Task: estimate the vdW-DF-cx result for Sr3VN3 in Cmcm, #63 (remark: doubtful: it includes the strain energy of another functional's geometry).
Answer: enthalpy of formation -1.3 eV/atom

Q: What does DD-RSH-CAM give for Rb3NbSe3Te in Cc, #9?
A: The calculated band gap is 3.3 eV.

Q: What does r2SCAN give for chalcopyrite CuAlSe2 in I-42d (+1% uniaxial strain along [001], other dimensions held)?
A: The hole effective mass mh* harmonically averaged over directions is 0.492 mₑ, the E_strained − E_unstrained is 0.605 meV per atom and the uniaxial stress (tension positive) is 0.994 GPa.

Q: What does PBEsol give for MgHg3TeSe3 in Cm, #8?
A: The density ρ is 6.915 g/cm^3, the average nearest-neighbour interatomic distance is 2.650 Å, the lattice parameter a is 16.18 Å, the lattice parameter b is 4.392 Å, the cell length c is 7.573 Å and the conventional unit-cell parameter β is 117.9 degrees.